First-principles data

Cu₂NiSn [P4/mmm, tetragonal] by PBEsol → Debye temperature ΘD from the average sound velocity 337.9 K
CeIr [P63/mmc] by PBEsol → Debye temperature ΘD from the average sound velocity 194.0 K
BaY₂O₄ [Cmcm, orthorhombic] by PBEsol → Debye temperature ΘD from the average sound velocity 420.2 K
ordered InP₀.₂As₀.₈ [Imm2, orthorhombic] by PBEsol → Debye temperature ΘD from the average sound velocity 247.1 K
B₂CSe [I-42d, tetragonal] by PBEsol → Debye temperature ΘD from the average sound velocity 947.0 K
LaYAuPd [F-43m] by PBEsol → Debye temperature ΘD from the average sound velocity 148.8 K
Sr₂SnO₂Se₂ [C2/m, monoclinic] by SevenNet-l3i5 (machine-learned potential) → Debye temperature ΘD from the average sound velocity 225.0 K
ordered In₀.₅Al₀.₅S [C2, monoclinic] by PBEsol → Debye temperature ΘD from the average sound velocity 171.8 K
M-type LuTaO₄ by PBEsol → Debye temperature ΘD from the average sound velocity 413.9 K
KBaBO₃ [C2/m, monoclinic] by PBEsol → Debye temperature ΘD from the average sound velocity 309.2 K
K₃H₂F [I4/mmm, tetragonal] by HSE06 → Debye temperature ΘD from the average sound velocity 320.1 K
BaScAgTe3 [Cmcm] by PET-MAD-S 1.6 (machine-learned potential) → Debye temperature ΘD from the average sound velocity 196.8 K